Calculations on a single Re adatom on freestanding 1H-MoS2 monolayer with a vertical O_S + O_S substitutional pair (at the transition state for crossing the sheet) with r²SCAN+rVV10 yield a shortest Re-S distance of 2.44 Å and a deformation energy of the sheet of 7.97 eV.